First-principles data

crystal	symmetry	method	ΔHf [eV per atom]
Ru3Si	#225	SCAN+rVV10	-0.01
OTa6	#12	HSE06	-0.61